Computed values

Compound & Space group & System & Method & Remark & ²⁹Si isotropic hyperfine coupling constant [MHz] & Axial spin-dipolar term b of the ²⁹Si A-tensor (A∥ = a$_{iso}$ + 2b) [MHz] \\
\hline
c-Si & - & substitutional As impurity neighboring a F interstitial defect, charge +1, spin 1/2, about Cs symmetry, nucleus: Si with 4 Si at 2.32 to 2.35 Å, 2.32 Å from the atom with the most spin, mean of 2 alike & r2SCAN on HSE06 geometries & this charge is never the stable one; probably depends on the cell's size; the isotropic part lacks core polarization & -35.0 & -2.34 \\
4H-SiC & P63mc & interstitial Fe, 4H polytype, charge +1, spin 3/2, about C3v symmetry, nucleus: Si with 4 C at 1.88 to 1.90 Å, 3.87 Å from the atom with the most spin, mean of 3 alike & HSE & the isotropic part lacks core polarization & -5.50 & -0.56 \\
beta-Si$_{3}$N$_{4}$ & P6$_{3}$/m, #176 & Ge-on-N substitution, charge -2, spin 1/2, on the N site with 3 Si at a mean 1.74 Å, about Cs symmetry, nucleus: Si with 4 N at 1.72 to 1.74 Å, 4.54 Å from the atom with the most spin & HSE & this charge is never the stable one; the isotropic part lacks core polarization & -61.1 & -3.56 \\